Simulation summary

r²SCAN predicts that Sn3In3La2 (P4mm) has an E_f of -0.6 eV/atom.
r²SCAN predicts that ruthenium tetraboride (RuB4) (Pmmn) has an E_f of -0.1 eV/atom.
r²SCAN predicts that Ti3O4 (I4/mmm) has an E_f of -3.0 eV/atom.
r²SCAN predicts that BiTi3 (P63/mmc) (NM calculation) has an E_f of -0.1 eV/atom.
r²SCAN predicts that Au3Ho3Sb4 (I-43d) has an E_f of -0.9 eV/atom.
HSE06+D3 gives GaCdAsS (R3m) an E_f of -0.6 eV/atom.
r2SCAN+rVV10 gives Y2CaO2 (I4/mmm) an E_f of -2.5 eV/atom.
r²SCAN predicts that Sc2N (Fd-3m) has an E_f of -1.4 eV/atom.
r2SCAN+rVV10 gives Cd2Mg2TeSe3 (Cm) an E_f of -1.0 eV/atom.
r²SCAN predicts that NbNa2RbO4 (P21/m) has an E_f of -2.4 eV/atom.
r2SCAN+rVV10 predicts that Sn7Co2La3 (Cmmm) has an E_f of -0.6 eV/atom.
r²SCAN gives CaMgPO4F (C2/c) an E_f of -3.2 eV/atom.